Relaxed structures from a DFT study of these cases:
- a regular As-As bond with added O near the interface of Al2O3 on As-terminated In0.5Ga0.5As(001)
- a regular As-As bond near the interface of Al2O3 on As-terminated In0.5Ga0.5As(001)

They can include metastable forms and reference structures, such as a clean host or a free molecule. Learned potentials proposed many of the starting structures, and made any amorphous part.

A periodic cell (Al58As56Ga24H4In24O82, charge +2), relaxed in HSE06:
248
Lattice="11.849 0 0 0 11.7451 0 -0.5169 -0.4714 31.2563" pbc="T T T"
As 0.886 0.671 0.219
As 4.148 4.691 0.226
As 7.987 2.077 0.263
As 8.105 7.715 0.276
As 10.618 4.759 0.405
H 5.25 5.712 0.463
As 0.624 6.431 0.538
As 3.43 9.267 0.625
As 9.588 9.654 0.662
In 5.763 8.685 1.548
In 11.782 2.688 1.565
Ga 2.622 11.396 1.584
In 5.702 2.87 1.672
Ga 8.514 11.708 1.748
Ga 2.604 5.659 1.913
Ga 8.979 5.865 1.855
In 11.663 8.545 1.899
As 4.09 1.227 2.992
As 10.078 1.321 3.121
As 7.361 4.337 3.106
As 4.174 7.137 3.178
As 7.237 10.109 3.203
As 1.396 4.042 3.293
As 1.376 10.062 3.296
As 10.115 7.204 3.512
Ga 8.667 2.754 4.569
In 5.63 11.588 4.622
Ga 2.83 2.635 4.655
In 5.692 5.64 4.668
Ga 2.785 8.567 4.664
In 11.568 11.532 4.656
In 11.695 5.56 4.763
Ga 8.624 8.661 4.753
As 1.407 1.196 6.115
As 7.3 1.272 6.069
As 4.163 4.111 6.141
As 4.107 10.075 6.136
As 10.013 4.136 6.157
As 1.434 7.096 6.153
As 7.279 7.112 6.154
As 10.021 10.087 6.185
In 5.747 2.68 7.622
In 11.662 2.67 7.567
Ga 2.785 5.602 7.56
Ga 8.656 5.629 7.604
In 5.707 8.604 7.584
In 11.631 8.551 7.579
Ga 2.736 11.495 7.62
Ga 8.649 11.56 7.572
As 10.053 1.217 9.048
As 1.401 4.158 9.028
As 4.158 7.061 9.016
As 7.311 10.068 9.049
As 4.137 1.217 9.093
As 7.324 4.138 9.123
As 10.03 7.092 9.079
As 1.357 10.014 9.08
Ga 2.765 8.494 10.429
Ga 8.721 2.643 10.543
Ga 2.766 2.722 10.5
In 5.707 5.626 10.54
In 11.608 5.559 10.49
Ga 8.646 8.585 10.508
In 5.748 11.501 10.549
In 11.608 11.497 10.536
As 1.351 1.289 11.943
As 1.425 6.996 11.892
As 4.11 9.972 11.889
As 4.143 4.143 12.046
As 10.071 4.08 12.038
As 7.29 7.118 12.008
As 10.012 10.018 12.037
As 7.393 1.152 12.081
Ga 2.777 11.527 13.232
In -0.107 8.527 13.275
Ga 8.669 5.601 13.378
In 5.612 8.532 13.44
In 5.838 2.711 13.461
Ga 2.674 5.553 13.469
In -0.21 2.624 13.575
Ga 8.759 11.46 13.634
As 1.35 10.15 14.649
As 4.228 1.103 14.704
As 10.281 6.915 14.708
As 3.935 7.127 14.922
As 7.378 4.243 14.989
As 1.427 4.026 15.094
As 7.121 9.883 15.135
As 10.098 1.199 15.215
Ga 2.755 8.919 16.186
Ga 2.946 2.414 16.284
In 5.449 5.509 16.263
In -0.165 5.584 16.476
Ga 9.532 8.252 16.546
In -0.094 11.302 16.492
In 5.512 11.457 16.502
Ga 8.699 2.839 16.568
As 7.178 7.84 16.675
As 0.952 7.773 17.482
As 2.054 0.498 17.742
As 4.6 3.499 17.715
H 8.383 0.232 17.839
As 7.274 1.272 17.826
As 3.651 10.365 17.974
As 11.005 9.311 18.123
As 9.979 4.541 18.218
O 6.507 8.347 18.195
H 1.493 7.512 18.87
Al 3.037 4.03 19.394
O 1.442 4.754 19.719
O 6.861 6.041 19.71
O 9.731 -0.228 19.85
O 0.033 2.07 19.772
Al -0.13 3.856 19.853
Al 6.895 7.993 19.862
Al 1.552 1.121 20.045
Al 8.598 5.753 19.967
Al 7.449 1.823 20.244
O 6.973 9.747 20.275
O 4.628 0.401 20.383
Al 10.428 1.217 20.436
O 2.788 2.483 20.375
O 9.098 2.462 20.384
O 8.773 7.539 20.356
O 3.841 5.256 20.485
Al 8.408 10.759 20.615
O 6.059 2.843 20.728
Al 4.463 2.01 20.812
Al 5.488 5.849 20.811
Al 5.753 10.95 20.837
Al 2.159 5.934 21.016
O 5.453 7.616 21.042
O 7.239 0.268 21.092
O 1.028 -0.016 21.237
O 2.661 7.616 21.403
O 11.215 3.969 21.571
O 8.74 4.959 21.567
O 0.416 6.486 21.575
Al 9.846 8.229 21.639
O -0.334 8.944 21.856
Al 9.423 3.265 22.019
Al 4.172 8.396 22.023
O 9.114 9.836 21.953
O 4.774 10.11 22.1
O 10.499 1.359 22.182
O 6.241 5.197 22.325
Al 0.58 10.491 22.331
Al 1.105 7.952 22.369
O 4.334 2.768 22.485
Al 6.183 3.392 22.465
O 2.027 4.896 22.498
O 7.815 2.583 22.641
Al 0.204 5.106 22.638
Al 7.909 5.898 22.88
Al 2.764 3.423 22.997
O 9.263 7.179 22.984
O 1.888 9.527 23.012
Al 11.428 2.13 23.4
O 1.288 2.601 23.421
Al 9.622 10.532 23.457
O 5.9 0.821 23.73
O 4.096 7.808 23.721
O 11.308 10.894 23.744
Al 4.781 11.052 23.657
O 10.118 3.271 23.75
O 8.46 -0.057 24.049
Al 7.527 1.454 23.974
O 1.26 7.41 24.068
O 3.558 0.601 24.175
O 7.046 7.124 24.211
O 6.077 3.251 24.286
O -0.348 5.314 24.334
O 8.264 4.971 24.408
Al 4.674 2.005 24.495
O 6.096 10.088 24.466
Al 2.559 8.676 24.553
O 3.284 3.399 24.728
Al 8.755 7.617 24.656
O 8.984 9.361 24.68
Al 5.367 7.249 24.8
O 3.735 10.045 24.877
O -0.056 1.519 25.035
Al 9.951 4.542 24.991
Al 6.656 4.68 25.137
Al 7.66 10.456 25.093
Al 1.516 2.46 25.306
O 5.113 5.554 25.311
Al 0.846 6.23 25.325
Al -0.156 -0.174 25.358
Al 2.997 -0.229 25.705
O 7.923 1.718 25.763
Al 3.622 4.708 25.918
O 9.621 6.851 25.938
O 1.311 10.805 25.877
O 2.479 5.976 25.966
Al 5.26 9.884 26.07
O 2.46 1.359 26.331
O 4.974 2.003 26.294
O 0.995 3.736 26.327
O 5.288 8.127 26.339
O 2.209 8.506 26.306
O 10.306 0.096 26.458
O 9.845 3.57 26.481
Al 9.556 1.766 26.578
O 7.056 10.258 26.697
Al 6.595 2.357 26.773
O 6.814 4.123 26.772
O 0.307 6.785 26.917
O 4.371 11.16 26.927
O 11.113 9.279 27.241
Al 10.57 7.564 27.265
Al 1.106 9.601 27.318
O 3.534 3.896 27.516
Al 2.139 7.052 27.497
Al 3.518 2.075 27.59
Al 10.625 10.865 27.963
Al 1.111 3.684 28.054
Al 5.196 7.644 28.074
Al 9.698 3.749 28.341
O 3.821 6.56 28.276
Al 7.696 10.014 28.337
O 0.475 11.157 28.339
O 6.923 2.026 28.433
O 9.398 1.966 28.353
Al 6.756 4.882 28.369
O 6.584 6.617 28.432
O 8.449 8.46 28.354
O 1.768 8.508 28.645
O 1.871 2.153 28.671
O 11.358 4.121 28.738
O 9.059 11.13 28.72
Al 4.758 11.254 28.694
O 8.46 4.95 28.783
O 1.681 5.326 28.752
O 4.701 9.191 28.79
O 4.481 1.368 28.935
O 10.356 6.766 28.852
Al 3.61 4.932 29.034
Al 8.451 6.87 29.129
O 6.554 11.179 29.079
Al 8.027 0.824 29.217
O 2.989 11.075 29.247
O 5.453 4.123 29.258
Al 1.548 0.47 29.372
Al -0.078 5.748 29.391
Al 3.052 9.306 29.594
Al 5.707 2.381 29.718
H 9.507 9.393 30.493

A periodic cell (Al58As56Ga24H4In24O82, charge +1, net moment 1 μB), relaxed in HSE06:
248
Lattice="11.849 0 0 0 11.7451 0 -0.5169 -0.4714 31.2563" pbc="T T T"
As 0.921 0.697 0.234
As 4.155 4.69 0.209
As 7.983 2.074 0.272
As 8.124 7.721 0.277
As 10.642 4.773 0.39
H 5.259 5.712 0.436
As 0.647 6.445 0.506
As 3.465 9.295 0.638
As 9.607 9.664 0.659
In 11.803 2.712 1.57
In 5.795 8.692 1.553
Ga 2.653 11.42 1.598
In 5.721 2.887 1.679
Ga 9.005 5.88 1.848
Ga 8.533 11.713 1.754
Ga 2.62 5.675 1.898
In 11.693 8.557 1.883
As 4.116 1.247 2.999
As 10.098 1.337 3.115
As 7.385 4.358 3.099
As 4.196 7.146 3.169
As 7.26 10.125 3.207
As 1.42 4.067 3.291
As 1.397 10.076 3.289
As 10.145 7.222 3.5
Ga 8.692 2.776 4.567
In 5.659 11.608 4.63
Ga 2.855 2.661 4.657
In 5.719 5.66 4.669
Ga 2.811 8.584 4.659
In 11.595 11.552 4.654
In 11.723 5.588 4.765
Ga 8.661 8.683 4.75
As 1.435 1.218 6.106
As 7.328 1.297 6.066
As 4.191 4.132 6.139
As 10.038 4.163 6.147
As 7.305 7.144 6.139
As 4.133 10.093 6.129
As 1.462 7.122 6.151
As 10.059 10.104 6.184
In 5.776 2.702 7.628
In 11.691 2.697 7.558
Ga 2.812 5.627 7.562
Ga 8.688 5.672 7.593
In 5.731 8.623 7.585
In 11.679 8.584 7.599
Ga 2.766 11.519 7.618
Ga 8.679 11.578 7.566
As 10.09 1.238 9.023
As 1.427 4.184 9.019
As 4.175 7.09 9.017
As 7.336 10.089 9.033
As 4.162 1.235 9.091
As 7.345 4.199 9.093
As 10.066 7.124 9.076
As 1.416 10.043 9.097
Ga 2.789 2.747 10.502
Ga 8.75 2.698 10.479
In 11.658 5.602 10.498
In 5.718 5.656 10.548
Ga 2.822 8.525 10.481
Ga 8.682 8.625 10.509
In 5.764 11.5 10.548
In 11.645 11.524 10.532
As 1.395 1.306 11.945
As 1.459 7.035 11.929
As 7.404 1.243 11.969
As 10.111 4.094 11.987
As 4.144 4.178 12.048
As 7.312 7.143 11.988
As 4.208 9.952 11.964
As 10.035 10.08 12.014
Ga 2.815 11.519 13.233
Ga 8.684 5.591 13.316
In -0.144 8.534 13.287
In 5.827 2.701 13.422
Ga 8.721 -0.157 13.532
Ga 2.73 5.611 13.525
In -0.151 2.693 13.557
In 5.772 8.558 13.579
As 1.353 10.161 14.631
As 4.245 1.098 14.716
As 10.171 6.953 14.678
As 7.351 4.234 14.917
As 4.029 7.131 15.019
As 7.402 10.095 15.015
As 10.129 1.272 15.132
As 1.422 4.103 15.133
Ga 9.068 8.575 16.108
Ga 2.704 8.9 16.203
Ga 2.904 2.386 16.284
In 5.485 5.425 16.395
In -0.146 11.322 16.442
Ga 8.689 2.847 16.475
In 11.556 5.644 16.469
In 5.61 11.425 16.467
As 7.347 7.131 17.17
As 0.732 7.874 17.432
As 2.038 0.461 17.744
H 8.435 0.289 17.811
As 7.311 1.309 17.818
As 4.55 3.4 17.756
As 10.659 9.356 17.849
As 3.688 10.351 17.936
As 9.958 4.497 18.257
O 6.537 8.227 18.265
H 1.133 7.659 18.877
Al 3.007 4.009 19.412
O 1.405 4.709 19.747
O 9.656 -0.214 19.764
O 0.037 1.98 19.904
Al -0.158 3.776 19.87
O 6.834 6.04 19.852
Al 8.592 5.819 19.957
Al 6.846 7.988 19.96
Al 1.603 1.062 20.079
Al 7.482 1.817 20.246
O 6.91 9.747 20.288
O 4.601 0.42 20.365
O 2.769 2.483 20.447
O 8.747 7.589 20.404
Al 10.433 1.097 20.514
O 9.163 2.385 20.538
O 3.816 5.23 20.516
Al 8.362 10.746 20.551
O 6.097 2.861 20.721
Al 4.492 2.042 20.758
Al 5.709 10.962 20.835
Al 5.442 5.859 20.9
Al 2.126 5.891 21.036
O 7.212 0.267 21.072
O 5.397 7.625 21.119
O 1.164 -0.089 21.287
O 2.624 7.565 21.42
O 11.173 3.889 21.601
O 8.736 5.031 21.583
O 0.388 6.425 21.611
Al 9.839 8.301 21.673
O -0.301 8.932 21.853
O 9.151 9.93 21.902
Al 9.342 3.397 22.021
Al 4.091 8.417 22.059
O 4.727 10.127 22.1
O 10.548 0.809 22.291
O 6.225 5.206 22.404
Al 1.08 7.891 22.401
Al 0.655 10.442 22.379
O 4.361 2.76 22.469
Al 6.159 3.404 22.469
O 2.007 4.834 22.509
Al 0.198 5.029 22.648
O 7.79 2.638 22.652
Al 2.744 3.333 22.931
Al 7.919 5.954 22.924
O 9.275 7.22 22.994
O 1.955 9.44 23.028
Al 9.739 10.883 23.259
Al 11.428 1.924 23.354
O 1.26 2.518 23.368
O 5.889 0.826 23.744
O 10.106 3.071 23.682
O 4.093 7.78 23.749
Al 4.782 11.048 23.658
O 11.418 10.762 23.833
O 8.48 0.081 24.03
Al 7.483 1.541 24.011
O 1.228 7.361 24.104
O 3.548 0.585 24.183
O 7.086 7.116 24.236
O 6.092 3.223 24.31
O -0.389 5.217 24.336
O 8.309 4.913 24.391
O 6.134 10.101 24.425
Al 4.66 1.991 24.502
O 9.046 9.495 24.537
Al 8.805 7.769 24.633
Al 2.577 8.623 24.588
O 3.261 3.362 24.689
Al 5.393 7.241 24.803
Al 9.958 4.354 24.92
O 3.763 10.023 24.891
O -0.022 1.429 25.017
Al 7.724 10.515 25
Al 6.678 4.681 25.125
Al 1.513 2.411 25.277
O 5.119 5.54 25.298
Al 0.81 6.16 25.343
Al -0.127 -0.255 25.415
Al 3.026 -0.252 25.726
O 7.898 1.718 25.811
Al 3.617 4.682 25.877
O 1.361 10.779 25.95
O 2.462 5.939 25.961
O 9.587 7.026 25.958
Al 5.334 9.895 26.041
O 2.469 1.343 26.335
O 4.962 2.017 26.303
O 0.987 3.704 26.289
O 5.338 8.137 26.336
O 2.227 8.471 26.336
O 10.327 0.086 26.498
O 9.861 3.499 26.46
Al 9.528 1.713 26.615
O 7.13 10.29 26.632
Al 6.576 2.374 26.8
O 6.824 4.136 26.766
O 0.293 6.757 26.933
O 4.428 11.158 26.915
Al 10.577 7.599 27.269
O 11.15 9.295 27.283
Al 1.14 9.588 27.361
O 3.522 3.894 27.494
Al 2.146 7.019 27.502
Al 3.513 2.075 27.589
Al 1.125 3.689 28.02
Al 10.645 10.87 28.01
Al 5.217 7.651 28.067
Al 9.706 3.741 28.331
O 3.845 6.556 28.259
Al 7.715 10.044 28.292
O 9.391 1.966 28.38
Al 6.771 4.887 28.365
O 6.601 6.62 28.438
O 8.434 8.49 28.386
O 0.489 11.164 28.381
O 6.92 2.056 28.458
O 1.875 2.164 28.666
O 11.368 4.136 28.697
O 1.694 5.336 28.722
O 1.787 8.484 28.673
O 9.069 11.146 28.742
Al 4.771 11.254 28.681
O 8.476 4.95 28.767
O 4.72 9.19 28.796
O 4.479 1.371 28.936
O 10.35 6.789 28.852
Al 3.633 4.93 29.012
O 6.567 11.197 29.04
Al 8.453 6.888 29.12
Al 8.016 0.831 29.232
O 5.45 4.135 29.238
O 3.002 11.069 29.225
Al 1.57 0.481 29.382
Al -0.076 5.767 29.351
Al 3.077 9.302 29.602
Al 5.691 2.395 29.733
H 9.507 9.405 30.486

A periodic cell (Al58As56Ga24H4In24O82, charge +1, net moment 1 μB), relaxed in HSE06:
248
Lattice="11.849 0 0 0 11.7451 0 -0.5169 -0.4714 31.2563" pbc="T T T"
As 0.921 0.699 0.231
As 4.157 4.694 0.206
As 7.983 2.08 0.264
As 8.121 7.723 0.274
As 10.642 4.774 0.387
H 5.26 5.716 0.434
As 0.646 6.447 0.502
As 3.466 9.302 0.643
As 9.604 9.664 0.657
In 11.802 2.714 1.568
In 5.793 8.694 1.556
Ga 2.65 11.425 1.601
In 5.718 2.888 1.676
Ga 9.002 5.88 1.845
Ga 8.531 11.716 1.75
Ga 2.618 5.677 1.894
In 11.688 8.555 1.883
As 4.112 1.251 3
As 10.094 1.34 3.113
As 7.381 4.359 3.097
As 4.191 7.147 3.168
As 7.258 10.129 3.206
As 1.417 4.069 3.289
As 1.391 10.078 3.288
As 10.138 7.222 3.499
Ga 8.685 2.776 4.566
In 5.652 11.608 4.63
Ga 2.848 2.662 4.658
In 5.712 5.657 4.667
Ga 2.803 8.584 4.658
In 11.586 11.552 4.653
In 11.715 5.587 4.764
Ga 8.653 8.683 4.751
As 1.425 1.219 6.104
As 7.32 1.298 6.065
As 4.182 4.133 6.14
As 10.029 4.163 6.147
As 1.452 7.122 6.15
As 7.294 7.144 6.138
As 4.123 10.093 6.128
As 10.05 10.105 6.184
In 5.765 2.7 7.628
In 11.679 2.695 7.559
Ga 2.8 5.628 7.562
Ga 8.677 5.672 7.592
In 5.717 8.619 7.587
In 11.668 8.584 7.599
Ga 2.754 11.518 7.617
Ga 8.669 11.579 7.566
As 10.076 1.239 9.026
As 1.414 4.184 9.019
As 4.156 7.091 9.022
As 7.326 10.085 9.029
As 4.149 1.234 9.089
As 7.332 4.2 9.092
As 10.053 7.124 9.074
As 1.402 10.043 9.098
Ga 2.774 2.745 10.5
Ga 8.737 2.701 10.481
In 11.643 5.602 10.496
In 5.701 5.654 10.546
Ga 2.8 8.524 10.488
Ga 8.668 8.623 10.51
In 5.752 11.496 10.541
In 11.629 11.521 10.534
As 1.379 1.305 11.943
As 1.431 7.035 11.94
As 7.388 1.24 11.963
As 10.095 4.101 11.99
As 4.127 4.177 12.047
As 7.294 7.141 11.988
As 4.195 9.951 11.96
As 10.019 10.076 12.017
Ga 2.8 11.516 13.227
Ga 8.662 5.592 13.323
In -0.181 8.524 13.309
In 5.809 2.692 13.415
Ga 8.707 -0.154 13.529
Ga 2.709 5.607 13.524
In -0.165 2.696 13.556
In 5.752 8.554 13.577
As 1.349 10.149 14.621
As 4.22 1.102 14.714
As 10.115 6.961 14.713
As 7.346 4.205 14.913
As 4.013 7.122 15.017
As 7.373 10.103 15.01
As 10.112 1.275 15.122
As 1.402 4.107 15.138
Ga 9.028 8.608 16.143
Ga 2.68 8.885 16.21
Ga 2.881 2.384 16.288
In 5.47 5.388 16.357
In -0.158 11.321 16.41
Ga 8.691 2.84 16.498
In 11.519 5.634 16.48
In 5.584 11.43 16.463
As 7.247 7.168 17.169
As 0.699 7.871 17.431
As 2.016 0.456 17.74
H 8.419 0.261 17.799
As 7.301 1.286 17.819
As 4.534 3.395 17.764
As 10.653 9.387 17.844
As 3.669 10.349 17.93
O 6.195 8.239 18.117
As 9.911 4.474 18.241
H 1.098 7.664 18.877
Al 2.987 4.015 19.411
O 1.371 4.698 19.744
O 9.639 -0.243 19.765
Al 6.398 8.079 19.815
O 0.021 1.958 19.908
Al -0.194 3.755 19.853
Al 8.642 5.93 19.966
O 6.854 6.304 19.996
Al 1.601 1.063 20.077
O 4.628 0.437 20.334
Al 7.477 1.773 20.25
O 9.244 7.518 20.279
O 6.875 9.712 20.253
O 2.761 2.485 20.438
Al 10.417 1.069 20.515
O 9.151 2.354 20.544
O 3.79 5.23 20.522
Al 8.375 10.667 20.552
Al 4.492 2.056 20.734
O 6.11 2.847 20.72
Al 5.707 10.977 20.85
Al 2.069 5.872 21.031
Al 5.377 5.934 20.96
O 7.233 0.212 21.084
O 5.131 7.701 21.052
O 1.229 -0.085 21.307
O 2.532 7.539 21.405
O 11.143 3.877 21.583
O 8.684 5.02 21.556
O 0.326 6.408 21.659
Al 9.962 8.25 21.658
O -0.228 8.962 21.887
O 9.185 9.87 21.895
Al 9.321 3.402 22.001
Al 3.889 8.522 22.099
O 4.712 10.168 22.111
O 10.563 0.773 22.288
O 6.188 5.228 22.403
Al 1.063 7.857 22.426
Al 0.735 10.439 22.392
O 4.352 2.763 22.453
Al 6.151 3.413 22.461
O 1.976 4.82 22.506
O 7.782 2.64 22.655
Al 0.165 4.99 22.657
Al 2.733 3.325 22.922
Al 7.917 5.96 22.907
O 9.275 7.211 22.985
O 2.086 9.41 22.977
Al 9.774 10.845 23.243
Al 11.418 1.905 23.352
O 1.247 2.511 23.365
O 5.898 0.835 23.744
O 10.103 3.068 23.668
Al 4.798 11.064 23.672
O 4.068 7.777 23.753
O -0.381 10.748 23.832
O 8.509 0.062 24.009
Al 7.505 1.518 23.993
O 1.199 7.417 24.146
O 3.557 0.589 24.192
O 7.079 7.119 24.222
O 6.069 3.246 24.299
O -0.397 5.213 24.348
O 8.3 4.914 24.378
O 6.151 10.11 24.426
Al 4.664 2.004 24.498
O 9.074 9.485 24.539
Al 8.811 7.76 24.619
Al 2.597 8.618 24.627
O 3.25 3.363 24.682
Al 5.388 7.249 24.791
Al 9.944 4.348 24.914
O 3.778 10.026 24.902
O -0.029 1.423 25.02
Al 7.75 10.508 24.995
Al 6.667 4.692 25.116
Al 1.509 2.407 25.277
O 5.108 5.552 25.301
Al -0.116 -0.263 25.42
Al 0.789 6.174 25.354
Al 3.04 -0.25 25.736
O 7.904 1.71 25.794
Al 3.605 4.687 25.87
O 1.377 10.766 25.95
O 2.445 5.941 25.956
O 9.588 7.025 25.954
Al 5.356 9.901 26.044
O 2.468 1.34 26.339
O 4.963 2.022 26.299
O 0.983 3.694 26.294
O 5.347 8.141 26.329
O 2.252 8.471 26.369
O 10.331 0.076 26.496
O 9.856 3.495 26.453
Al 9.534 1.706 26.606
O 7.151 10.288 26.628
Al 6.582 2.373 26.784
O 6.827 4.136 26.755
O 0.286 6.765 26.947
O 4.448 11.164 26.917
Al 10.561 7.607 27.276
O 11.156 9.296 27.29
Al 1.146 9.586 27.377
O 3.52 3.897 27.488
Al 2.14 7.01 27.518
Al 3.517 2.078 27.587
Al 1.124 3.687 28.023
Al 10.651 10.872 28.014
Al 5.216 7.649 28.059
Al 9.705 3.736 28.325
O 3.847 6.552 28.256
Al 7.727 10.039 28.29
O 6.924 2.049 28.443
O 9.395 1.96 28.372
Al 6.771 4.886 28.353
O 6.602 6.62 28.431
O 8.449 8.483 28.375
O 0.497 11.168 28.378
O 1.882 2.167 28.67
O 11.366 4.135 28.696
O 1.693 5.339 28.719
O 1.781 8.479 28.693
O 9.077 11.142 28.747
Al 4.778 11.252 28.683
O 8.475 4.944 28.762
O 4.722 9.186 28.795
O 4.482 1.37 28.934
O 10.344 6.785 28.856
Al 3.639 4.926 29.009
O 6.574 11.189 29.037
Al 8.452 6.883 29.119
Al 8.019 0.828 29.226
O 5.453 4.131 29.229
O 3.007 11.066 29.222
Al -0.08 5.768 29.347
Al 1.577 0.483 29.384
Al 3.081 9.299 29.607
Al 5.701 2.392 29.723
H 9.51 9.403 30.485

A periodic cell (Al58As56Ga24H4In24O82), relaxed in HSE06:
248
Lattice="11.849 0 0 0 11.7451 0 -0.5169 -0.4714 31.2563" pbc="T T T"
As 0.938 0.708 0.241
As 7.977 2.099 0.236
As 4.164 4.692 0.184
As 8.132 7.722 0.278
As 10.651 4.774 0.377
H 5.264 5.719 0.401
As 0.654 6.449 0.483
As 3.486 9.31 0.631
As 9.618 9.666 0.649
In 11.814 2.722 1.571
In 5.811 8.694 1.553
Ga 2.671 11.429 1.601
Ga 8.544 -0.022 1.735
In 5.737 2.895 1.663
Ga 9.02 5.878 1.845
Ga 2.633 5.676 1.879
In 11.707 8.555 1.875
As 4.142 1.25 2.999
As 10.11 1.337 3.109
As 7.401 4.356 3.099
As 4.213 7.142 3.162
As 7.283 10.127 3.203
As 1.441 4.071 3.287
As 1.413 10.073 3.286
As 10.165 7.217 3.497
Ga 8.709 2.769 4.572
In 5.681 11.604 4.634
Ga 2.876 2.659 4.658
In 5.738 5.657 4.671
Ga 2.829 8.579 4.66
In 11.61 11.548 4.654
In 11.744 5.585 4.771
Ga 8.681 8.677 4.753
As 1.459 1.209 6.106
As 7.354 1.285 6.074
As 4.217 4.122 6.143
As 10.065 4.15 6.15
As 7.332 7.131 6.145
As 4.159 10.081 6.13
As 1.489 7.112 6.157
As 10.085 10.091 6.188
In 5.801 2.689 7.641
In 11.717 2.684 7.572
Ga 2.84 5.615 7.576
Ga 8.718 5.654 7.608
In 5.757 8.608 7.598
In 11.705 8.57 7.614
Ga 2.792 11.505 7.626
Ga 8.706 11.56 7.579
As 10.122 1.215 9.033
As 1.461 4.166 9.031
As 4.207 7.071 9.033
As 7.37 10.064 9.045
As 4.195 1.212 9.1
As 7.378 4.177 9.105
As 10.104 7.099 9.091
As 1.449 10.023 9.108
Ga 2.825 2.725 10.52
Ga 8.783 2.668 10.501
In -0.146 5.584 10.531
Ga 2.855 8.505 10.509
Ga 8.714 8.593 10.531
In 5.755 5.635 10.569
In -0.173 11.498 10.551
In 5.797 11.473 10.568
As 7.441 1.206 11.987
As 1.435 1.275 11.956
As 10.152 4.062 11.999
As 1.51 7.009 11.965
As 7.35 7.112 12.012
As 4.248 9.924 11.988
As 10.074 10.043 12.028
As 4.188 4.149 12.064
Ga 8.726 5.55 13.347
In -0.11 8.502 13.324
Ga 2.852 11.493 13.263
In 5.864 2.664 13.449
In -0.108 2.658 13.579
Ga 2.8 5.586 13.572
In 5.805 8.52 13.618
Ga 8.751 11.535 13.562
As 4.278 1.072 14.749
As 10.206 6.917 14.699
As 1.404 10.125 14.659
As 7.405 4.17 14.929
As 7.441 10.042 15.043
As 10.178 1.213 15.134
As 1.476 4.068 15.141
As 4.112 7.074 15.086
Ga 9.018 8.453 16.168
Ga 2.749 8.847 16.23
Ga 2.955 2.37 16.331
Ga 8.779 2.805 16.486
In 5.709 5.49 16.496
In -0.265 5.575 16.479
In -0.106 11.272 16.476
In 5.648 11.374 16.482
As 0.762 7.818 17.431
As 7.595 6.991 17.504
H 8.437 0.262 17.83
As 2.073 0.444 17.782
As 7.327 1.295 17.799
As 4.553 3.44 17.815
As 10.688 9.299 17.848
As 3.722 10.322 17.96
As 10.003 4.386 18.223
O 6.531 8.201 18.296
H 1.18 7.612 18.873
Al 2.973 4.042 19.433
O 1.363 4.716 19.747
O 9.604 -0.254 19.775
Al -0.166 3.72 19.848
Al 8.476 5.913 19.758
O 0.033 1.924 19.936
O 6.711 6.072 19.977
Al 6.744 8.009 20.004
Al 1.618 1.047 20.121
Al 7.469 1.818 20.22
O 4.538 0.47 20.339
O 6.821 9.769 20.319
O 8.659 7.632 20.449
Al 10.406 1.054 20.507
O 9.155 2.353 20.525
O 2.72 2.532 20.541
O 3.75 5.25 20.566
Al 8.29 10.738 20.568
Al 4.494 2.108 20.683
O 6.112 2.887 20.701
Al 5.63 10.999 20.82
Al 2.054 5.905 21.042
Al 5.341 5.913 21.002
O 7.154 0.287 21.063
O 5.288 7.678 21.184
O 1.181 -0.109 21.32
O 2.539 7.58 21.427
O 8.696 5.046 21.467
O 11.146 3.878 21.569
O 0.321 6.428 21.626
Al 9.776 8.311 21.678
O -0.355 8.944 21.878
O 9.089 9.938 21.923
Al 9.312 3.432 21.957
Al 3.971 8.482 22.081
O 4.639 10.185 22.097
O 10.533 0.754 22.286
O 4.374 2.77 22.448
Al 1.01 7.886 22.423
Al 0.622 10.439 22.396
Al 6.154 3.411 22.451
O 1.951 4.829 22.505
O 6.185 5.216 22.461
O 7.779 2.648 22.635
Al 0.149 5.012 22.633
Al 2.708 3.299 22.81
Al 7.921 5.946 22.834
O 9.241 7.216 23.001
O 1.93 9.432 23.032
Al 11.401 1.912 23.317
O 1.234 2.493 23.314
Al 9.718 10.888 23.257
O 10.085 3.063 23.632
Al 4.747 11.076 23.654
O 5.868 0.836 23.751
O 4.027 7.802 23.761
O 11.392 10.752 23.858
O 8.455 0.08 24.032
Al 7.467 1.551 23.992
O 1.167 7.375 24.13
O 3.52 0.611 24.171
O 6.086 3.239 24.304
O 8.31 4.916 24.321
O 11.423 5.212 24.324
O 7.042 7.071 24.274
O 6.09 10.1 24.408
Al 4.634 2.027 24.462
O 9 9.476 24.546
O 3.212 3.369 24.627
Al 8.756 7.746 24.639
Al 2.532 8.631 24.602
Al 5.338 7.253 24.793
Al 9.926 4.336 24.872
O 3.72 10.046 24.891
O -0.045 1.452 24.995
Al 6.652 4.76 25.041
Al 7.684 10.508 24.981
Al 1.503 2.44 25.22
O 5.056 5.55 25.268
Al 0.773 6.138 25.347
Al -0.145 -0.226 25.413
Al 2.996 -0.222 25.713
O 7.882 1.743 25.789
Al 3.566 4.684 25.827
O 2.436 5.964 25.955
O 9.547 7.034 25.977
Al 5.291 9.912 26.028
O 1.337 10.805 25.963
O 0.976 3.74 26.243
O 2.435 1.374 26.313
O 4.927 2.062 26.277
O 5.294 8.154 26.326
O 2.194 8.495 26.349
O 9.844 3.51 26.428
O 10.312 0.108 26.494
Al 9.505 1.728 26.592
O 7.087 10.303 26.618
Al 6.552 2.442 26.734
O 6.816 4.204 26.7
O 0.267 6.756 26.941
O 4.4 11.193 26.901
Al 10.557 7.612 27.261
O 11.127 9.309 27.288
Al 1.114 9.612 27.371
O 3.477 3.915 27.464
Al 2.124 7.037 27.495
Al 3.492 2.099 27.556
Al 1.112 3.711 27.981
Al 10.615 10.888 28.002
Al 5.194 7.675 28.055
Al 9.685 3.767 28.29
Al 6.754 4.92 28.31
O 3.822 6.585 28.258
Al 7.678 10.075 28.277
O 9.366 1.994 28.358
O 6.891 2.104 28.401
O 6.582 6.649 28.425
O 8.395 8.525 28.404
O 0.456 11.183 28.391
O 1.844 2.184 28.643
O 11.348 4.162 28.656
O 8.456 4.971 28.74
O 1.679 5.351 28.707
O 1.764 8.505 28.682
O 9.036 11.176 28.721
Al 4.746 11.29 28.661
O 4.704 9.219 28.782
O 4.451 1.404 28.915
O 10.324 6.815 28.852
Al 3.615 4.948 28.98
O 6.538 11.241 29.018
Al 8.428 6.912 29.107
Al 7.984 0.873 29.185
O 5.428 4.168 29.186
O 2.98 11.092 29.213
Al -0.093 5.787 29.319
Al 1.549 0.506 29.37
Al 3.065 9.324 29.594
Al 5.674 2.431 29.687
H 9.516 9.4 30.474
